DFT results

| Compound | System | Theory | Remark | ¹⁷O isotropic hyperfine coupling constant [MHz] | ¹⁷O hyperfine tensor eigenvalue closest to zero [MHz] | ¹⁷O HFC tensor principal value of intermediate magnitude [MHz] | Largest-magnitude ¹⁷O A-tensor principal component [MHz] |
|---|---|---|---|---|---|---|---|
| amorphous In-Ga-Zn oxide (In:Ga:Zn = 3:2:1) | O atom (neighbours Ga at 1.82 Å (which has 4 O), In at 2.15 Å (4 O), Zn at 2.16 Å (5 O), Zn at 2.28 Å (4 O); 2.67 Å from the defect) at an O vacancy with one H 2.8 Å away (charge 0; as H on metal; the missing O was bonded to 1 In, 1 Ga and 2 Zn; the metals nearest to the vacant site are Ga at 2.0 Å, In at 2.0 Å, Zn at 2.2 Å, Zn at 2.5 Å and In at 3.6 Å) | r2SCAN | not checked against measurements; a learned potential made the glass; it may ionize in a larger cell; this form is never the stable one in HSE06 | -33.6 | -25.9 | -26.5 | -48.4 |
| amorphous InGaZnO$_4$ quenched at 3 K/ps | O atom (neighbours Ga at 1.92 Å (which has 3 O), In at 2.22 Å (6 O), In at 2.24 Å (5 O), In at 2.24 Å (5 O); 2.85 Å from the defect) at an O vacancy holding one H (charge 0; as H on metal; the missing O was bonded to 3 Ga; nearest metals Ga at 1.7 Å, Ga at 1.9 Å, Ga at 2.2 Å, Ga at 3.0 Å and Zn at 3.4 Å) | HSE06 on r²SCAN geometries | not checked against measurements; a learned potential made the glass; this form is never the stable one in HSE06 | -34.8 | -25.7 | -26.1 | -52.4 |
| amorphous ternary oxide containing gallium and zinc in a mole ratio of 2 to 1 | O atom (neighbours Ga at 1.80 Å (which has 3 O), Ga at 1.84 Å (4 O), Zn at 2.00 Å (4 O); 2.81 Å from the defect) at an O vacancy (charge +1; the missing O was bonded to 2 Ga and 1 Zn; nearest metals Ga at 1.7 Å, Ga at 1.7 Å, Zn at 2.1 Å, Zn at 3.6 Å and Zn at 3.8 Å) | LAK on r²SCAN geometries | not checked against measurements; a learned potential made the glass; this form is never the stable one in HSE06 | -37.3 | -27.3 | -27.8 | -56.7 |
| amorphous In-Ga-Zn-O (In:Ga:Zn = 1:1:2) | O atom (neighbours Zn at 2.02 Å (which has 4 O), Zn at 2.05 Å (4 O), Zn at 2.07 Å (5 O), In at 2.11 Å (5 O); 2.41 Å from the defect) at an O vacancy with one H 4.0 Å away (charge 0; as H on metal; the missing O was bonded to 2 In and 2 Zn; the metals nearest to the vacant site are Ga at 1.8 Å, In at 2.0 Å, Zn at 2.1 Å, Zn at 2.8 Å and Zn at 3.3 Å) | HSE06 on r²SCAN geometries | not checked against measurements; a learned potential made the glass; this form is never the stable one in HSE06 | -24.8 | -15.6 | -15.9 | -42.9 |
| amorphous ternary oxide containing gallium and zinc in a mole ratio of 1 to 5 | O atom (neighbours Zn at 1.95 Å (which has 4 O), Zn at 1.96 Å (3 O), Zn at 2.00 Å (3 O), Zn at 2.02 Å (4 O); 2.86 Å from the defect) at an O vacancy holding one H (charge 0; as H on metal; the missing O was bonded to 5 Zn; nearest metals Zn at 2.0 Å, Zn at 2.2 Å, Zn at 2.2 Å, Zn at 2.4 Å and Zn at 2.5 Å) | r2SCAN | not checked against measurements; a learned potential made the glass; it may ionize in a larger cell; this form is never the stable one in HSE06 | -81.0 | -76.0 | -76.0 | -92.0 |
| amorphous ternary oxide containing indium and zinc in a mole ratio of 1 to 2 | O atom (neighbours Zn at 1.91 Å (which has 4 O), Zn at 2.00 Å (4 O), In at 2.15 Å (5 O), In at 2.27 Å (4 O); 2.49 Å from the defect) at an O vacancy with one H 3.9 Å away (charge 0; as H on metal; the missing O was bonded to 1 In and 3 Zn; the metals nearest to the vacant site are In at 1.9 Å, Zn at 1.9 Å, In at 2.4 Å, In at 2.6 Å and Zn at 3.2 Å) | r2SCAN | not checked against measurements; a learned potential made the glass; it may ionize in a larger cell; this form is never the stable one in HSE06 | -63.3 | -49.8 | -50.1 | -90.1 |
| amorphous ternary oxide containing gallium and zinc in a mole ratio of 5 to 1 | O atom (neighbours Ga at 1.87 Å (which has 3 O), Ga at 1.90 Å (5 O), Zn at 1.94 Å (3 O); 2.88 Å from the defect) at an O vacancy with one H 2.9 Å away (charge 0; as H on metal; the missing O was bonded to 3 Ga; the metals nearest to the vacant site are Ga at 1.7 Å, Ga at 1.8 Å, Ga at 2.2 Å, Ga at 3.4 Å and Ga at 3.4 Å) | HSE06 on r²SCAN geometries | not checked against measurements; a learned potential made the glass; this form is never the stable one in HSE06 | -69.0 | -54.0 | -55.0 | -99.0 |
| amorphous ternary oxide containing indium and zinc in a mole ratio of 1 to 1 | O atom (neighbours Zn at 1.87 Å (which has 2 O), Zn at 1.92 Å (4 O), In at 2.11 Å (6 O); 3.26 Å from the defect) at an O vacancy holding one H (charge 0; as H on metal; the missing O was bonded to 1 In and 2 Zn; nearest metals Zn at 1.8 Å, Zn at 1.9 Å, In at 2.7 Å, Zn at 3.2 Å and Zn at 3.7 Å) | HSE06 on r²SCAN geometries | not checked against measurements; a learned potential made the glass; this form is never the stable one in HSE06 | -18.1 | -10.9 | -10.9 | -32.5 |